Simulation summary

| formula | system | method | remark | reaction energy (electronic) [eV] | Gibbs free energy of reaction at 200 °C and 1 bar partial pressure of each gas [eV] | Gibbs free energy of reaction at 300 °C and 1 bar partial pressure of each gas [eV] | Gibbs free energy of reaction at 400 °C and 1 bar partial pressure of each gas [eV] |
|---|---|---|---|---|---|---|---|
| reaction MoO2(acac)2(g) + 3 Si2H6(g) → Mo(s) + 2 CH2CCHCCH(g) + 6 SiO(g) + 12 H2(g) | acac: acetylacetonate | rev-vdW-DF2 | this method missed its lab check, putting depositions too far uphill | 15.97 | 4.07 | 1.92 | -0.24 |
| the reaction TiF4(g) + 16/3 SiH4(g) → TiSi2(s) + 1/3 SiHF3(g) + 3 SiH3F(g) + 6 H2(g) | - | optB88-vdW//rev-vdW-DF2 | this method missed its lab check, putting depositions too far uphill | -0.55 | -2.13 | -2.44 | -2.76 |
| the reaction 2 ZrCp2Cl2(g) + 6 H2(g) + 2 SiH4(g) → ZrSi2(s) + ZrCl4(g) + 10 C2H4(g) | - | RPBE//rev-vdW-DF2 | this method missed its lab check, putting depositions too far uphill | 0.31 | -0.68 | -1.11 | -1.52 |
| reaction Ru(acac)2(CO)2(g) + 1/2 Si2H6(g) → Ru(s) + SiH3OC(CH3)(CHC(CH3)(O))(g) + 7/2 CHCOH(g) + 1/4 O2(g) | acac: acetylacetonate | r²SCAN+rVV10//rev-vdW-DF2 | this method missed its lab check, putting depositions too far uphill | 11.77 | 8.66 | 8.07 | 7.49 |
| the reaction 5 Ti(CH3CH(CH3)O)4(g) + 3 SiH4(g) → Ti5Si3(s) + 20 CH3C(CH3)O(g) + 16 H2(g) | - | optB88-vdW//rev-vdW-DF2 | this method missed its lab check, putting depositions too far uphill | 30.94 | 7.10 | 2.90 | -1.31 |
| reaction 1/2 [Cu(iPr-amd)]2(g) → Cu(s) + CH3CH(CH3)NC(CH3)NC(CH3)CH3(g) + 1/2 H2(g) | iPr-amd: N,N'-diisopropylacetamidinate | optB88-vdW//rev-vdW-DF2 | this method missed its lab check, putting depositions too far uphill | 0.55 | -0.48 | -0.66 | -0.84 |
| reaction Pt(acac)2(g) + 3/4 CH3CH2OH(g) → Pt(s) + 7/4 Hacac(g) + 3/4 CH3CHO(g) + 3/8 C2H4(g) + 1/2 CO(g) | Hacac: acetylacetone (enol), acac: acetylacetonate | r²SCAN+rVV10//rev-vdW-DF2 | this method missed its lab check, putting depositions too far uphill | 0.08 | -1.49 | -1.77 | -2.05 |